La2PbSn5 in Pmmm by DFT-PBE (remark: doubtful: it includes the strain energy of another functional's geometry) → formation energy -0.54 eV atom⁻¹
LuSbPNF2 in Pmm2, 1 + 1 superlattice by PET-MAD-S 1.6 (machine-learned potential) → formation energy -1.75 eV atom⁻¹
Ti2MoWCN in Imm2, 1:1 superlattice by AM05 (remark: doubtful: it includes the strain energy of another functional's geometry) → formation energy -0.64 eV atom⁻¹
Zr2Sn2S4SeTe3 in Pm, 2:2 superlattice by DFT-r2SCAN (remark: doubtful: it includes the strain energy of another functional's geometry) → formation energy -0.87 eV atom⁻¹
ZrTe2, sheet by DFT (LDA) (remark: doubtful: it includes the strain energy of another functional's geometry) → formation energy -0.80 eV atom⁻¹
Zr2MoWN4 in P-6m2, 1 + 1 superlattice by PET-MAD-S 1.6 (machine-learned potential) → formation energy -0.95 eV atom⁻¹
Cd4TeSSe2 in P3m1, 2 + 2 superlattice by PET-OMat-S (machine-learned potential) → formation energy -0.57 eV atom⁻¹
Al2Ga2SbAs3 in R3m by DFT-PBE → formation energy -0.31 eV atom⁻¹
Sr2N in R-3m by optB88-vdW → formation energy -0.74 eV atom⁻¹
Hf2TiCrN4 in P-3m1, 1 + 1 superlattice by DFT-PBE → formation energy -1.15 eV atom⁻¹
Ru2NiPtGeSi3 in Pm, 1:1 superlattice by MACE-MPA-0 (machine-learned potential) → formation energy -0.53 eV atom⁻¹
PdPtGe2 in Pmc21 by DFT-PBEsol → formation energy -0.51 eV atom⁻¹